{"formula": "La₂PdRh₂Sn₃", "sg": "Amm2, no. 38", "xc": "PET-MAD-S 1.6 (machine-learned potential)", "ΔEf [eV per atom]": -0.8}
{"formula": "Sr4In2Ag6Sn3Ge5", "sg": "Fmm2", "xc": "PET-MAD-S 1.6 (machine-learned potential)", "ΔEf [eV per atom]": -0.4}
{"formula": "Cr₂N", "sg": "P4₂/mnm, no. 136", "xc": "MS-B86bl", "ΔEf [eV per atom]": 0.0, "measured": "Cr2N (P-31m): formation enthalpy = -25.6 kcal/mol (298 K)"}
{"formula": "C₆H₁₂N₄O₈Ge", "sg": "P-1, no. 2", "xc": "rVV10", "ΔEf [eV per atom]": -0.4}
{"formula": "Al₂C₂Ta", "sg": "Immm, no. 71", "xc": "r2SCAN-L", "ΔEf [eV per atom]": 0.0}
{"formula": "Al₂CuNi", "sg": "Imm2, no. 44", "xc": "GGA-PBEsol", "ΔEf [eV per atom]": -0.3}
{"formula": "Cu₃Ga₂", "sg": "P-3m1, no. 164", "xc": "r²SCAN", "ΔEf [eV per atom]": -0.1}
{"formula": "rock-salt HgS", "xc": "OFR2", "ΔEf [eV per atom]": -0.1, "measured": "HgS (P3121): formation enthalpy = -58.2 kJ/mol (298 K, red form)"}
{"formula": "Ag₂Se₃", "sg": "R-3m, no. 166", "xc": "r2SCAN+D3(BJ)-ATM+SOC", "ΔEf [eV per atom]": 0.0}
{"formula": "AgHfV", "sg": "P4/nmm, no. 129", "xc": "HSE", "ΔEf [eV per atom]": 0.0}
{"formula": "AgCa₄O₅", "sg": "I4/m, no. 87", "xc": "GGA-PBEsol", "ΔEf [eV per atom]": -2.5}
{"formula": "Ti2NbSiGe5", "sg": "C2", "xc": "r²SCAN", "ΔEf [eV per atom]": -0.4}
{"formula": "Be₃Mg₂Se₄Te", "sg": "Imm2, no. 44", "xc": "MACE-MPA-0 (machine-learned potential)", "ΔEf [eV per atom]": -0.8}
{"formula": "LiNbRu₂", "sg": "Fm-3m, no. 225", "xc": "PET-OMat-S (machine-learned potential)", "ΔEf [eV per atom]": -0.1}
{"formula": "GeLu₂Se", "sg": "R-3m, no. 166", "xc": "GGA-PBEsol", "ΔEf [eV per atom]": -1.3}
{"formula": "GaO₄Ta", "sg": "Imm2, no. 44", "xc": "r²SCAN", "ΔEf [eV per atom]": -2.6}